## LiSb2Te (P4/mmm)
r²SCAN+rVV10 results
net spin moment: 0.00 μB/atom